Computed values

Pd2LaO4 (I41/a), neutral lanthanum vacancy, 28-atom cell | r²SCAN | electronic DOS in a window of about ±0.4 eV centered on the Fermi energy: 0.711 states/eV per atom
Hg6CdTe7 (Cm) | r²SCAN | lattice parameter a: 8.050 Å | b: 4.646 Å | unit-cell parameter c: 26.70 Å
Sr2IrGaO6 (C2/m), neutral O interstitial, 30-atom cell | HSE12 | total spin magnetic moment of the cell: 4 Bohr magnetons | max. atomic spin moment ms: 1.038 Bohr magnetons
Sn3Rh4Sr2Sb (C222), aluminum incorporated on the tin sublattice (5-fold site), 1 in 9 | r²SCAN | lattice parameter a: 6.469 Å | b: 6.475 Å | unit-cell parameter c: 10.46 Å | average distance from the dopant site to its 5 nearest neighbors: 2.504 Å | relative change in volume per atom: -1.270 %
W2C, thin film exposing the (11-20) face, about 10 Å thick, with Mo for the outermost W | SG4 | electronic DOS in a window of about ±0.2 eV centered on the Fermi energy: 0.627 states/eV per atom
(100) BiIrSe surface (P21/c), 12.7 Å film | HSE | calculated band gap: 0.4 eV
Ni2Y4Si3Ge (Cm) | PET-OMat-S (machine-learned potential) | heat of formation: -0.8 eV per atom
(110) AuNb surface (P4/mmm), 8.0 Å film | r²SCAN | electronic DOS in a window of about ±0.2 eV centered on the Fermi energy: 0.940 states/eV per atom
B1 GaN, tellurium incorporated on the gallium sublattice, 1 in 16 | HSE | calculated gap between the highest occupied and lowest unoccupied levels: 0.000 eV
(11-20) Sn6Au3Pd surface (P3m1), 4.5 Å film | HSE | calculated band gap: 0.0 eV
(11-20) SnPb3MgS5 surface (R3m), 8.1 Å film | r²SCAN (remark: doubtful: the cells may differ in a second way, such as a distortion that only some of them made, so their differences needn't come from the stated change) | electron affinity (EA): 3.0 eV
AcYTl2Se4 (P2/m), Cd substituting for Tl (site 1 of 2), 1 in 8 | HSE (remark: doubtful: a hybrid seldom loses a moment, so this one has probably kept a false state from its start) | calculated widest DOS gap near the Fermi level EF: 1.187 eV | calculated gap between the highest occupied and lowest unoccupied levels: 0.000 eV | total spin magnetic moment of the cell: 0.000 Bohr magnetons | max. atomic spin moment ms: 0.000 Bohr magnetons
IrCs2FCl5 (I4mm), neutral fluorine self-interstitial, 36-atom cell, from the pure elements | r²SCAN | ΔEf: -0.9 eV
(100) Li3BrI2 surface (Imm2), 10.9 Å film | GGA-PBEsol | calculated direct gap Eg,dir: 4.449 eV
Mn2CdBr6, neutral cadmium vacancy in a sheet, 36-atom cell, from the pure elements | GGA-PBEsol | ΔEf: 2.2 eV
Hf3TiP4, (11-20) film, about 7 Å thick, with As for the outermost P | GGA-PBEsol | electronic DOS in a window of about ±0.2 eV centered on the Fermi energy: 0.641 states/eV per atom